Computed values

At the r2SCAN level, EuTa2WS6 (Amm2, orthorhombic) shows a mass per unit volume of 7.04 g/cm^3, an energy relative to competing phases of 8 meV atom⁻¹ and a cohesive energy E_c of 5.79 eV per atom.
At the r2SCAN level, V2Be3Zn (P63/mmc) shows a mass per unit volume of 5.09 g/cm^3, an energy relative to competing phases of 36 meV atom⁻¹, a cohesive energy E_c of 3.88 eV per atom and a density of states at the Fermi level of 0.51 per eV per atom.